When a K2PbSn2Se4(010) slab (space group C2/m) (4.2 Å slab) is calculated with DFT (PBEsol), the VBM depth below vacuum is 4.8 eV.
When an ordered In0.25Al0.75As0.5Sb0.5(11-20) slab (space group R3m) (6.4 Å slab) is calculated with hybrid DFT (HSE06), the VBM depth below vacuum is 5.4 eV.
When a Ga4GeSb2Te(100) slab (space group I-42m) (15.1 Å slab) is calculated with DFT (PBEsol), the VBM depth below vacuum is 4.3 eV.
We ran GAM on a FeSO4(100) slab (space group Pmn2_1) (11.9 Å slab) (remark: not the ground state) and found that its VBM depth below vacuum is 5.1 eV.
We ran hybrid DFT (HSE06) on the (010) surface of TbHO2 (space group P21/m) (3.6 Å film) and found that its VBM depth below vacuum is 5.0 eV.
We ran hybrid DFT (HSE06) on a LiCl(100) slab (space group P4_2/mnm) (13.1 Å slab) and found that its VBM depth below vacuum is 8.5 eV.
When the (11-20) surface of CdAlSbSe (space group R3m) (10.8 Å film) is calculated with HSE12s, the VBM depth below vacuum is 5.6 eV.
When a two-dimensional crystal of Cu2SnBr6 is calculated with HISS, the VBM depth below vacuum is 7.2 eV.
We ran DFT (PBEsol) on the (001) surface of FrCdI3 (space group C2/m) (18.2 Å film) and found that its VBM depth below vacuum is 5.8 eV.
We ran hybrid DFT (HSE06) on the (101) surface of RbCaCl3 (space group P4/mbm) (8.7 Å film) and found that its VBM depth below vacuum is 8.0 eV.
When a two-dimensional crystal of Bi2Sb4SeTe8 (space group C2/m) (1 monolayer) is calculated with DFT-LDA, the VBM depth below vacuum is 5.2 eV.
When a Ga2AlB2P5(010) slab (space group Cm) (3.5 Å slab) is calculated with DFT-LDA, the VBM depth below vacuum is 5.8 eV.
When the (110) surface of OsRuP4 (space group P2/m) (5.0 Å film) is calculated with vdW-DF-cx, the VBM depth below vacuum is 4.8 eV.
We ran hybrid DFT (HSE06) on Te substituting for S (next to 3 Zr) in a sheet of HfZr3S8 (1 in 24) and found that its VBM depth below vacuum is 6.8 eV.
We ran DFT (r2SCAN) on the (11-20) surface of In2Al2NP3 (space group P3m1) (9.6 Å film) and found that its VBM depth below vacuum is 5.5 eV.
We ran DFT (r2SCAN) on an alpha-BaCu2Se2(010) slab (8.3 Å slab) and found that its VBM depth below vacuum is 3.7 eV.